Q: What does DD-PBE0 give for Cl on O's site in amorphous InGaZnO4 (cooled at 3 K/ps) (at an O site originally bonded to Ga at 1.89 Å, Ga at 1.89 Å, Ga at 1.92 Å) (remark: a learned potential made the glass; not checked against measurements; one site in one model; includes a lasting rearrangement of the glass)?
A: The Fermi level, counted upwards from the conduction band minimum, at which the ion takes two electrons and parts into a neutral O vacancy and a distant ion (charge +1) is 0.48 eV.